Computed values

r²SCAN+rVV10 run on α-cristobalite SiO2(101) with a single-silanol density of 4.9 nm⁻², band of the bend of OH bonded to Si (mixed with the Si-O stretch of OH bonded to Si; one mode per cell) at the reacting site after the step O-HfBr3* + H2S → O-HfBr2(SH)* + HBr (earlier: HfBr4 binds at O-H and loses Br as HBr), cell area 1.6 nm² (remark: the product may have lower forms) finished: share of the named motion in the band = 64 %